crystal	space group	case	functional	result	measured
Zr4GaCdC2	P-6m2	-	SG4	density of states within about 0.2 eV of the Fermi level 0.557 states/eV per atom	-
V3NbAl2N2	P3m1	+3% biaxial strain in the (11-20) plane	GGA-PBEsol	density of states within about 0.2 eV of the Fermi level 0.653 states/eV per atom; energy relative to the unstrained cell 25.84 meV/atom; mean in-plane stress, positive in tension 10.91 GPa	-
PdTe	Fm-3m	+0.5% biaxial strain in the (001) plane	r²SCAN+rVV10	density of states within about 0.2 eV of the Fermi level 0.573 states/eV per atom; mean Fermi velocity 9.994 10⁵ m/s; energy relative to the unstrained cell 0.766 meV/atom; mean in-plane stress, positive in tension 1.192 GPa	-
orthorhombic AlGaZn2	Pmma, no. 51	-	r²SCAN	density of states within about 0.2 eV of the Fermi level 0.279 states/eV per atom	-
MnCoPt2Ni2	P2/m	-	BLYP	density of states within about 0.2 eV of the Fermi level 1.171 states/eV per atom; spin polarisation near the Fermi level 0.06 %; largest spin moment on one atom 3.191 μB	-
rhombohedral Ir3Sc4	R-3m, no. 166	-	vdW-DF2	density of states within about 0.2 eV of the Fermi level 0.556 states/eV per atom	-
Zr2PdLi3Al2	P3m1	-	GGA-PBEsol	density of states within about 0.2 eV of the Fermi level 0.596 states/eV per atom	-
orthorhombic Rh5IrWTa	Amm2, no. 38	-	DFT-LDA	density of states within about 0.2 eV of the Fermi level 0.587 states/eV per atom	-
corundum-type V2O3	R-3c	+1% uniaxial strain along [11-20]	r²SCAN	density of states within about 0.2 eV of the Fermi level 0.510 states/eV per atom; spin polarisation near the Fermi level 100 %; largest spin moment on one atom 1.905 μB; energy relative to the unstrained cell 0.133 meV/atom; uniaxial stress, positive in tension 0.576 GPa	unstrained V2O3 (R-3c): ordered moment 1.2 μB (for V)
tetragonal Ni4Cd3Si	P4/mmm, no. 123	under an applied pressure of 9 GPa	GGA-PBEsol	density of states within about 0.2 eV of the Fermi level 0.393 states/eV per atom	-
rhombohedral TmCsO2	R-3m, no. 166	-	AM05+U	density of states within about 0.2 eV of the Fermi level 1.067 states/eV per atom; mean Fermi velocity 0.625 10⁵ m/s; spin polarisation near the Fermi level -100 %; largest spin moment on one atom 1.820 μB	-
tetragonal LiAu2Sb	P4/mmm, no. 123	-	SCAN	density of states within about 0.2 eV of the Fermi level 0.367 states/eV per atom; mean Fermi velocity 7.272 10⁵ m/s	-
monoclinic CdAsI	P2_1/m, no. 11	ε_biax = +1.5% in the (001) plane	rVV10	density of states within about 0.2 eV of the Fermi level 0.209 states/eV per atom; energy relative to the unstrained cell 1.794 meV/atom; mean in-plane stress, positive in tension 0.546 GPa	-
Li2CaAg2P2	R-3m	-2.4% biaxial strain in the (10-10) plane	HSE	density of states within about 0.2 eV of the Fermi level 0.026 states/eV per atom	-
orthorhombic ZnRh2Hf2	Immm, no. 71	in the unit cell of Hf2Co2Zn	vdW-DF-C09	density of states within about 0.2 eV of the Fermi level 0.727 states/eV per atom	-
monoclinic Ni3Pt2Co2	Cm, no. 8	-	BEEF-vdW	density of states within about 0.2 eV of the Fermi level 1.092 states/eV per atom; spin polarisation near the Fermi level -73.47 %; largest spin moment on one atom 1.857 μB	-
cubic PdRhMo6	Pm-3, no. 200	-	HSE	density of states within about 0.2 eV of the Fermi level 0.868 states/eV per atom	-
orthorhombic ZnCuCoMg	Pmmm, no. 47	-	GGA-PBEsol	density of states within about 0.2 eV of the Fermi level 0.507 states/eV per atom; mean Fermi velocity 3.619 10⁵ m/s	-
monoclinic CuNi3Co4	P2/m, no. 10	-	r²SCAN	density of states within about 0.2 eV of the Fermi level 0.785 states/eV per atom; spin polarisation near the Fermi level -64.53 %; largest spin moment on one atom 1.931 μB	-
tetragonal AgCo6Ni	P4/mmm, no. 123	under an applied pressure of 9 GPa	GGA-PBEsol	density of states within about 0.2 eV of the Fermi level 1.122 states/eV per atom; spin polarisation near the Fermi level -73.88 %; largest spin moment on one atom 1.677 μB	-
Hf2Br5Cl	Amm2	-	vdW-DF3-opt2	density of states within about 0.2 eV of the Fermi level 0.457 states/eV per atom	-
tetragonal ZnNi3Sr2Ge4	P-4m2, no. 115	in the unit cell of Sr2Pt3ZnGe4	HSE	density of states within about 0.2 eV of the Fermi level 0.341 states/eV per atom	-
monoclinic Os2Y2CGe2	C2/m, no. 12	in the unit cell of Y2Fe2CGe2	BEEF-vdW	density of states within about 0.2 eV of the Fermi level 0.458 states/eV per atom	-
monoclinic Co6Ru	C2/m, no. 12	ε_biax = +1% in the (100) plane	r²SCAN	density of states within about 0.2 eV of the Fermi level 0.681 states/eV per atom; spin polarisation near the Fermi level -55.41 %; largest spin moment on one atom 1.904 μB	-